* a Si dangling bond (backed by two N and one O) near the interface of Si2N2O on Si(001), 3.5 Å into the amorphous Si2N2O from interface 1, total charge 0, reaction: Si• + HCl → Si-Cl + H: RPBE (remark: one path at one site in one model; an end point may not be fully relaxed; the products have a lower arrangement; not checked against measurements) ΔEFS vs. DB⁰ + HCl(g) 2.20 eV